formula & symmetry & case & theory & remark & result \\
\hline
amorphous Ga₂O₃ & - & O atom (bonded to 3 Ga; 3.67 Å from the defect) at interstitial H (charge -1; as H on metal; nearest metals Ga at 1.5 Å, Ga at 2.6 Å, Ga at 3.4 Å, Ga at 3.4 Å and Ga at 3.5 Å) & DFT-r2SCAN & such values missed their lab check; a learned potential made the glass; usually not the lowest form at this charge & ¹⁷O NMR quadrupolar coupling parameter C_Q 5.19 MHz; ηQ 0.38 \\
alpha-Al₂O₃ & - & (La_{Al} + Cl_{O}) complex, charge state +1 & DFT-r2SCAN & - & Q_O (Bader, single atom at r = 3.2 Å from the defect centre) -1.56 e; Q_O (Bader, single atom at r = 3.3 Å from the defect centre) -1.67 e; O Bader charge averaged over 2 atoms located 3.5 Å from the center of the defect -1.67 e; Q_O (Bader, single atom at r = 3.7 Å from the defect centre) -1.67 e; Q_O (Bader, single atom at r = 3.8 Å from the defect centre) -1.66 e; Q_O (Bader, single atom at r = 3.9 Å from the defect centre) -1.66 e \\
monoclinic HfO2 & P21/c & La on Hf's site next to Si on Hf's site, charge 0, spin 1/2, about C1 symmetry, nucleus: Hf with 7 O at 2.01 to 2.33 Å, 2.11 Å from the atom with the most spin & r2SCAN on HSE06 geometries & a lower, rearranged state exists & net spin within the atom's Voronoi cell -0.003 electrons \\
additional boron atom in the amorphous Ti₄₂Si₈N₅₀ matrix & - & relaxed from the largest voids, site-averaged & DFT-r2SCAN & a learned potential made the glass & B Bader charge at the local minimum 0.78 e; Bader volume of B at its equilibrium site 7.2 Å^3; B magmom, relaxed site 0 μ_B; nearest-neighbor distance of B in the relaxed structure 1.47 Å \\
amorphous In-Zn oxide (In:Zn = 1:1) & - & Zn atom (bonded to 3 O and 1 H; to 4 O without the defect; 1.64 Å from the defect) at interstitial H (charge -1; as H on metal; nearest metals Zn at 1.6 Å, Zn at 1.6 Å, In at 2.9 Å, In at 2.9 Å and In at 3.2 Å) & LAK on r2SCAN geometries & such values missed their lab check; a learned potential made the glass; usually not the lowest form at this charge; includes a lasting rearrangement of the glass; the sign means little, as η is near 1 & C_Q (e²qQ/h) of ⁶⁷Zn 12.6 MHz \\
MgO & Fm-3m & Zr on Mg's site, charge +1, spin 1/2, about D4h symmetry, nucleus: Mg with 6 O at 2.07 to 2.14 Å, 3.02 Å from the atom with the most spin, mean of 4 alike & DD-PBE0 on HSE06 geometries & - & ²⁵Mg nuclear quadrupole coupling constant 1.36 MHz; net spin within the atom's Voronoi cell 0.008 electrons \\
a-SiO₂ surface with an areal OH density of 4.1 × 10¹⁴ cm⁻² & - & reaction O-H* + O-InCl2* → (O)2InCl* + HCl (later ligand exchange; following O-H* + InCl3 → O-InCl2* + HCl; the grafted In is bonded to one O and one OH of the surface), calculated in a cell of 1.45 square nanometers & r2SCAN+rVV10 & may be largely strain; one patch of a glass that a learned potential made & ε_HOMO of the product slab relative to the vacuum level after removal of any volatile product -8.18 eV; slab LUMO energy relative to vacuum after the reaction step (any gaseous product removed) -3.41 eV; change in outward dipole moment per cell from the pre-reaction to the post-reaction surface (any gaseous product removed) -0.01 e Å \\
Zn-site-doped ZnTe (F-43m) with 5.6×10²⁰ Al atoms per cm³ (3.12% of that sublattice) & - & periodic dopant array, charge state q = 0, cell fixed to the undoped r2SCAN+rVV10 lattice, no SOC & DFT-r2SCAN & not checked against measurements & Ec(L) − E_CBM in the undoped host 0.355 eV; L-valley energy relative to the conduction band edge (doped minus undoped) -0.005 eV \\
amorphous indium zinc oxide with an atomic In:Zn ratio of 1:3 & - & O atom (neighbours Zn at 1.87 Å (which has 3 O), Zn at 2.02 Å (4 O), Zn at 2.08 Å (4 O), In at 2.26 Å (5 O); 1.49 Å from the defect) at an O vacancy (charge +2; the missing O was bonded to 1 In and 3 Zn; nearest metals Zn at 2.1 Å, Zn at 2.1 Å, In at 2.5 Å, Zn at 2.8 Å and In at 3.3 Å), spectrum broadened by 1 eV, photon energies calibrated using the experimental ZnO peak & LAK with a full core hole on r2SCAN geometries & such values missed their lab check; a learned potential made the glass & oxygen K-edge photoabsorption onset (defined by σ reaching 0.25 Mb) 531.96 eV; centre of gravity of the oxygen K-edge X-ray absorption spectrum over 528–548 eV 538.39 eV; O K-edge XAS peak position (1st of 4 peaks) 533.4 eV; O K-edge NEXAFS peak energy (2nd peak out of 4) 536.2 eV; O K-edge XAS peak energy E_peak (3rd of 4) 540.5 eV; oxygen K-edge absorption peak energy (4th of 4 peaks) 544.2 eV \\
SiH(CH₃)₃* → Si(CH₃)₃* + H* on Ru(0001) precovered with 1.3 hfac nm⁻² & - & 1.59 nm² cell, hfac: hexafluoroacetylacetonate & harmonic transition-state theory on optB88-vdW//rev-vdW-DF2 & the same calculation in rev-vdW-DF2 missed its lab check on clean surfaces' barriers; any barrier to entering the layer is left out; no saddle was found on the path; may be too fast, as any rise to the separated fragments isn't counted & log10 of the reactive sticking probability at 300 °C, assuming no blocking by the layer 0.0 \\
MgSe₈Zn₇ & F4̄3m & Auᵢ, alloy with ordered site occupancies & DD-RSH-CAM & a lower state may be missing; this method missed its lab check & highest stable defect charge state 1 e; lowest stable net charge -1 e \\
a-InGaZnO (In:Ga:Zn = 1:1:2) & - & defect-free, melt-quenched sample 8 & LAK ΔSCF on r2SCAN geometries & such values missed their lab check; a learned potential made the glass & avg. O 1s − In 3d BE separation shift (sample minus In₂O₃ crystal) 0.09 eV; Δ(ΔBE) vs. crystalline β-Ga₂O₃ (mean O 1s BE minus mean Ga 2p BE) -0.34 eV; avg. O 1s − Zn 2p BE separation shift (sample minus ZnO crystal) -0.54 eV \\
the aqueous reaction Si(CH3)3(NHSiH3) + H2O2 → Si(CH3)3(OOH) + SiH3(NH2) & - & undissociated molecules at 1 mol/L in pure water, no explicit solvent & DLPNO-CCSD(T)/CBS//B3LYP-D4 plus ωB97M-V/SMD solvation & checked against only a few measurements & Gibbs free energy of reaction at 25 °C -25.9 kJ/mol \\
reaction OH* → H* + O* on Si-terminated Mo₃Si(110) precovered with 11.8 O per nm² & - & 1.35 nm² of surface per periodic cell & harmonic transition-state theory on RPBE//rev-vdW-DF2 & the surface itself rearranges; the layer has a lower arrangement that the search missed; the layer rearranges into a higher form than its reference, and a lower one may exist & log10 kf(200 °C) in s⁻¹ -6.1; log10 kf(300 °C) in s⁻¹ -2.9; log10 kf(400 °C) in s⁻¹ -0.6 \\
γ-InSe & - & Mgᵢ & DD-RSH-CAM + a hydrogenic model with r2SCAN's band mass & a lower state may be missing; this method missed its lab check & (2+/1+) level relative to the valence band maximum 1.37 eV; (2+/1+) level's depth below the conduction band minimum 0.08 eV \\
the reaction SiHF2* → SiF2* + H* on Si/Ti-terminated Ti5Si3(0001) & - & - & rev-vdW-DF2 & not checked against measurements; the program warned about an electronic state & energy change of the surface reaction, each species adsorbed on its own -0.80 eV \\